a-InGaZnO<sub>4</sub> at a low density of 5.53 g/cm³, O atom (bonded to 3 In and 1 Ga; 3.32 Å from the defect) at an O vacancy (charge +2; the missing O was bonded to 2 In and 1 Zn; nearest metals In at 2.2 Å, In at 2.4 Å, Zn at 2.6 Å, Zn at 3.7 Å and Zn at 3.7 Å) / LAK on r2SCAN geometries (remark: such values missed their lab check; a learned potential made the glass) / ¹⁷O quadrupolar coupling constant C_Q: -2.90 MHz